With r2SCAN+rVV10, we obtain for K5CoO2Se (space group P4/mmm) a formation energy per atom of -1.27 eV per atom.

Calculations on CaIr₂O₆ (space group P3̄1m) with PBE yield a mean atomic volume of 13.2 Å³ per atom.

Calculations on Zr₃Ti₂Sb₃As (space group P6₃/mcm) with r2SCAN yield a formation energy per atom of -0.82 eV per atom.

Calculations on CaBiO₂Cl (space group P2₁/m) with HSE06 yield a calculated band-gap energy of 4.60 eV.

Calculations on Cs2HgI4 (space group P21/m) with HSE06 yield a calculated minimum vertical gap between the valence and conduction bands of 2.96 eV.

With r2SCAN, we obtain for LiCa₂Mg (space group P4/mmm) a mass density of 1.45 g cm⁻³, a decomposition energy (negative if stable) of 20 meV/atom, an atomisation energy per atom of 1.90 eV per atom and an electronic density of states at the Fermi level N(E_F) of 0.82 per eV per atom.

Calculations on CuNi₄O₅ (space group I4/m) with r2SCAN+rVV10 yield a maximum atomic magnetic moment μ_max of 1.56 μB, a magnetisation μ_0M of 0.00 T and a min(E_non-FM) − E_FM of -111 meV per magnetic atom.

With PBEsol+DMFT at 600 K, paramagnetic, we obtain for CuCdPd₂O₄ (space group P4₂/mmc) (double counting: following, kelvin: 600) a gap in the paramagnetic DMFT spectral function of 0.2 eV, a largest long-time local moment (z component, paramagnetic DMFT) of 0.8 μB and a largest equal-time local moment ⟨m_z²⟩^(1/2) from dynamical mean-field theory (DMFT) of 0.96 μB.

With PBE, we obtain for RbHfNF₂ (space group I4/mmm) a calculated minimum vertical gap between the valence and conduction bands of 2.41 eV.

Calculations on MnO (space group Iba2) with r2SCAN+U yield a mass density of 4.24 g cm⁻³ and a decomposition energy (negative if stable) of 60 meV/atom. As measured, MnO (manganosite, periclase group, Fm-3m) has a density of 5.365 g/cm³.

With r2SCAN, we obtain for Cu₂As (space group P4/nmm) a DOS(E_F)/(mean DOS on the emptier side) of 1.29 and an avg. density of states g(E) (emptier side) of 0.25 per eV per atom.

Calculations on LiAlSe2 (space group I-42d) with HSE06 yield a net spin moment of 0.00 Bohr magnetons per atom.